Calculated properties

Crystal & Space group & Case & Functional & Surface energy [J/m2] \\
\hline
tetragonal Fe3B2 & P4/mbm & (100) surface plane, Fe-terminated, with B beneath & r²SCAN & 3.10 \\